Computed values

reaction Al(CH3)* + H* → Al* + CH4* on Al/Cu-terminated θ-CuAl2(101); rev-vdW-DF2; TS Al···C distance (bond cleavage): 2.16 Å; C–H distance in the transition state, forming bond: 1.52 Å; abs(ν_imag) at the TS, rigid slab: 1377 cm⁻¹; net charge on the adsorbate at the saddle point (Bader partitioning): 0.12 e; ZPE correction to the forward barrier: -0.04 eV
the reaction HfCp(NH)Cl* → HfCpCl* + NH* on Hf/N-terminated HfN(100); r²SCAN+rVV10//rev-vdW-DF2 (remark: the same calculation in rev-vdW-DF2 missed its lab check); activation barrier relative to the adsorbed reactant: 2.13 eV
HBr-adsorbed rutile GeO2(110) (surface density 8.4 HBr nm⁻², no preadsorbed species), removal of one surface atom as H2O(g), 1.07 nm² cell; rev-vdW-DF2//r²SCAN+rVV10 (remark: not checked against measurements; a rebuilt layer, which a real surface needn't reach; an upper bound; sensitive to the slab's thickness); lowest removal energy found among the sites, with any ligands supplied by the surface: 0.98 eV
Mn substituting for Si at the coincidence interface of B20 CoSi(001) with Ti-terminated TiN(111), one solute atom per 1.15 nm², matched at 6:15 surface cells, rotated by 0°, TiN strained by 1.5% and -2.4%; r²SCAN (remark: not checked against measurements; an idealized interface, with no sites tried inside the TiN; r2SCAN probably overstates its magnetism; the host has moments that may be an artifact; the interface was relaxed in a higher electronic state); solute segregation energy to the energetically preferred site from a substitutional site in bulk CoSi (negative if bound): -0.80 eV
GaP (F-43m), recoiling P atom, bonded to 4 Ga, 144-atom cell at 0 K, kicked about 3° off [111], 68° from pointing at a bonded neighbour, on a line that passes 2.0 Å from the Ga atom 4.0 Å ahead; r²SCAN molecular dynamics; highest kinetic energy reached by any atom except the primary knock-on atom after a recoil of 14.3 eV: 0.4 eV
amorphous InGaO_x (In/Ga = 2/1), In atom (bonded to 5 O; 3.94 Å from the defect) at an O vacancy (charge 0; the missing O was bonded to 2 In and 1 Ga; nearest metals In at 1.7 Å, In at 1.9 Å, Ga at 2.0 Å, In at 3.6 Å and In at 3.8 Å); r²SCAN (remark: not checked against measurements; a learned potential made the glass; with the core hole its sign may differ); initial-state In 1s core-level shift (CLS) from the mean In binding energy in the defect-free film: -0.05 eV; initial-state In 1s core-level binding energy shift relative to the same atom in the defect-free structure: -0.16 eV
β-Ga2O3, Fe–Li complex (Fe_{Ga}–Li_{i}), charge +1, spin 5/2, on the Ga site with 6 O at a mean 2.00 Å, about C1 symmetry; HSE06; summed spin population Σρ(Fe): 4.32 electrons; summed spin population Σρ(Ga): 0.03 electrons; summed spin population Σρ(Li): 0.01 electrons; summed spin population Σρ(O): 0.64 electrons
2nd intermediate in Si-O cleavage with H2F3⁻(aq) as the etching species and the Si(OH)F2-OSi(OH)3 cluster standing in for SiO2, 3 further explicit waters, etchant at 1 mol/L, associative path; at this point: adduct; ωB97M-V/SMD//B3LYP-D4; Wiberg index of the scissile Si–O bond to the leaving group: 0.71; IAO partial charge of the central Si: 2.04 e; IAO atomic charge on the departing O atom: -1.03 e